Computed values

## orthorhombic TlLaF₄ (space group Pnma, no. 62), temperature: 300
derived from AMSET without the carriers' screening of phonons (r2SCAN's bands fitted to HSE06's, with spin-orbit coupling), and from the phonons' Boltzmann equation (r2SCAN) results
maximum n-type thermoelectric figure of merit at 900 K (κL scaled from 300 K): 0.367

## tetragonal Pd₄Cu₃Al₂ (space group I4/mmm, no. 139)
r²SCAN results
highest Γ-point phonon frequency without LO–TO splitting: 300 cm-1
min. optical phonon freq.: 74 cm-1
r.m.s. frequency √⟨ω²⟩ of the vibrational modes: 183.3 cm-1